First-principles data

compound & system & theory & remark & result \\
\hline
clean C54 TiSi2(001) surface & N atom (bonded to 2 C and Si; one of 3 alike) of intact adsorbed SiH(NMe2)3, coverage 0.64 per nm² & r2SCAN+rVV10 & the thin slab distorts; the surface is metastable, as it has a lower form & bond length N-C 1.45 Å; bond length N-Si 1.70 Å; height above the adsorbate-free surface's top heavy atom 3.6 Å \\
bare Cu(111) & N atom (bonded to C and Mo) of intact adsorbed Mo(NtBu)2(NMe2)2, coverage 0.67 per nm² & r2SCAN+rVV10 & - & bond length N-C 1.44 Å; bond length N-Mo 1.75 Å; height above the adsorbate-free surface's top heavy atom 4.4 Å \\
clean (010) face of orthorhombic NiSi (Pnma, shortest axis b) & N atom (bonded to C and W, and to Si of the surface) of intact adsorbed W(NtBu)2(NMe2)2, coverage 0.44 per nm² & r2SCAN+rVV10 & the thin slab distorts; the surface is metastable, as it has a lower form; partly dissociated, with a bond stretched by over 18% & bond length N-C 1.52 Å; bond length N-W 1.99 Å; bond length N-Si (to the surface) 1.79 Å; height above the adsorbate-free surface's top heavy atom 2.0 Å \\
α-cristobalite SiO2(101) slab with single (Q3) silanols at a coverage of 4.9 nm⁻² & N atom (in a molecule with no bond to the surface; bonded to 2 C and Mo; one of 4 alike) of intact adsorbed Mo(NMe2)4, coverage 0.61 per nm² & r2SCAN+rVV10 & - & bond length N-C 1.45 Å; bond length N-Mo 1.93 Å; height above the adsorbate-free surface's top heavy atom 2.6 Å \\
4H-silicon carbide & defect pair of a nitrogen interstitial defect and a substitutional titanium impurity at the silicon site (N_i–Ti_Si), 4H polytype, charge 0, Cs symmetry & RPBE at r2SCAN's lattice & - & bond length N-C (at the defect) 1.352 Å \\
amorphous InGaZnO4 with 6.9 OH groups/nm² & N atom (in C4H12N2Sn; bonded to 2 C and Sn; one of 2 alike) of the adsorbed product of the step O-H* + O-Sn(NMe2)3* → (O)2Sn(NMe2)2* + HNMe2 (earlier: Sn(NMe2)4 binds at O-H and loses NMe2 as HNMe2), coverage 0.86 per nm² & r2SCAN+rVV10 & one small patch, and a learned potential made the glass; the surface is metastable, as it has a lower form; the product may have lower forms & bond length N-C 1.45 Å; bond length N-Sn 2.03 Å; height above the adsorbate-free surface's top heavy atom 2.3 Å \\